compound  system  theory  remark  formation energy at the most stable site (charge +2) [eV]  formation energy at the most stable site (charge 0) [eV]
oxygen vacancy in amorphous mixed In–Ga oxide, metal ratio In:Ga = 2:1  sample-averaged, Fermi level at the conduction band minimum (n-type limit), ½O₂ reference  HISS  a learned potential made the glass; not checked against measurements  2.09  2.70